VIrCo [P63/mmc, No. 194], (0001) in-plane biaxial strain of -1.5%
functional: r2SCAN meta-GGA
wavenumber of the lowest-lying optical phonon at the Brillouin zone centre (negative if imaginary): 133.8 1/cm

BaTiF6 (barium fluorotitanate) [R-3m, No. 166]
functional: r2SCAN meta-GGA
wavenumber of the lowest-lying optical phonon at the Brillouin zone centre (negative if imaginary): -38.28 1/cm
ε∞ (isotropic average): 2.530
long-wavelength index of refraction (isotropic average): 1.591
optical anisotropy Δn (ne − no): 0.043

In2GaAl2N5 [Imm2, No. 44]
functional: GGA-PBEsol
wavenumber of the lowest-lying optical phonon at the Brillouin zone centre (negative if imaginary): 89.41 1/cm

NiAl4Sn [P4/mmm, No. 123]
functional: DFT-LDA
wavenumber of the lowest-lying optical phonon at the Brillouin zone centre (negative if imaginary): 107.6 1/cm

Hf3C [Immm, No. 71], constrained to the Ti3C lattice
functional: GGA-PBEsol
wavenumber of the lowest-lying optical phonon at the Brillouin zone centre (negative if imaginary): 115.2 1/cm

RbLiMoO4 [I-4]
functional: r2SCAN meta-GGA
wavenumber of the lowest-lying optical phonon at the Brillouin zone centre (negative if imaginary): 76.75 1/cm
ε∞ (isotropic average): 2.526
long-wavelength index of refraction (isotropic average): 1.589
optical anisotropy Δn (ne − no): 0.009

PbCd4SeTe4 [I4/mmm], on the lattice of PbSn4SeTe4
functional: PET-MAD-S 1.6 (machine-learned potential)
wavenumber of the lowest-lying optical phonon at the Brillouin zone centre (negative if imaginary): -42.63 1/cm

CsCaSb [P4/nmm, No. 129]
functional: PET-OMat-S+D3(BJ) (machine-learned potential)
wavenumber of the lowest-lying optical phonon at the Brillouin zone centre (negative if imaginary): 46.78 1/cm
orientation-averaged phonon thermal conductivity at 300 K: 1.605 W/m·K
basal-plane (⊥ c) lattice thermal conductivity at T = 300 K: 1.953 W/m·K
c-axis κ_lat at 300 K: 0.910 W/m·K
lattice thermal conductivity (κxx + κyy + κzz)/3 at 300 K with one isotope per element: 1.625 W/m·K

Cu2HgGeSe2Te2 [Fmm2], -1.6% biaxial strain in the (010) plane
functional: r2SCAN meta-GGA
wavenumber of the lowest-lying optical phonon at the Brillouin zone centre (negative if imaginary): 29.42 1/cm

Al3BP3As [Pmm2]
functional: r2SCAN meta-GGA
wavenumber of the lowest-lying optical phonon at the Brillouin zone centre (negative if imaginary): 100.4 1/cm
orientation-averaged phonon thermal conductivity at 300 K: 34.13 W/m·K
lattice thermal conductivity (κxx + κyy + κzz)/3 at 300 K with one isotope per element: 34.24 W/m·K

BaBO3 [P1, No. 1], under an applied pressure of 1.5 GPa
functional: r2SCAN meta-GGA
wavenumber of the lowest-lying optical phonon at the Brillouin zone centre (negative if imaginary): 49.20 1/cm
ε∞ (isotropic average): 2.890
long-wavelength index of refraction (isotropic average): 1.700

Pb4SnTe5 [R-3m, No. 166], (0001) in-plane biaxial strain of -3%
functional: r2SCAN meta-GGA
wavenumber of the lowest-lying optical phonon at the Brillouin zone centre (negative if imaginary): -28.01 1/cm

NiIn2 [P4/mmm, No. 123]
functional: SevenNet-0 (machine-learned potential)
wavenumber of the lowest-lying optical phonon at the Brillouin zone centre (negative if imaginary): 51.68 1/cm

LaCu4Pd [F-43m, No. 216]
functional: HISS
wavenumber of the lowest-lying optical phonon at the Brillouin zone centre (negative if imaginary): 78.75 1/cm

In3GaP3As [Cm, No. 8], (001) in-plane biaxial strain of -1.2%
functional: r2SCAN meta-GGA
wavenumber of the lowest-lying optical phonon at the Brillouin zone centre (negative if imaginary): 49.02 1/cm

PdCu2 [P-3m1]
functional: GGA-PBEsol
wavenumber of the lowest-lying optical phonon at the Brillouin zone centre (negative if imaginary): 94.10 1/cm

NO2 [P-1], at 2 GPa
functional: r2SCAN+D3(BJ)
wavenumber of the lowest-lying optical phonon at the Brillouin zone centre (negative if imaginary): 103.0 1/cm

V2PdAsS4 [P-3m1, No. 164]
functional: PET-MAD-S 1.6 (machine-learned potential)
wavenumber of the lowest-lying optical phonon at the Brillouin zone centre (negative if imaginary): 32.41 1/cm

AgNCO [P21/m, No. 11], (001) in-plane biaxial strain of +2%
functional: HSE06+D3
wavenumber of the lowest-lying optical phonon at the Brillouin zone centre (negative if imaginary): 41.60 1/cm

BeZnS2 [P-4m2]
functional: PET-OMat-S (machine-learned potential)
wavenumber of the lowest-lying optical phonon at the Brillouin zone centre (negative if imaginary): 144.4 1/cm

Cs2K2OAt2 [I4/mmm, No. 139], constrained to the Cs2Rb2OAt2 lattice
functional: GGA-PBEsol
wavenumber of the lowest-lying optical phonon at the Brillouin zone centre (negative if imaginary): 27.21 1/cm

CoAuSn [I4/mmm, No. 139]
functional: MACE-MPA-0 (machine-learned potential)
wavenumber of the lowest-lying optical phonon at the Brillouin zone centre (negative if imaginary): 56.94 1/cm

ZrRuNiMg [F-43m, No. 216]
functional: BEEF-vdW
wavenumber of the lowest-lying optical phonon at the Brillouin zone centre (negative if imaginary): 162.0 1/cm

HfMnAu4 [C2/m], +3% shear strain between [010] and [100]
functional: PET-OMat-S (machine-learned potential)
wavenumber of the lowest-lying optical phonon at the Brillouin zone centre (negative if imaginary): 63.60 1/cm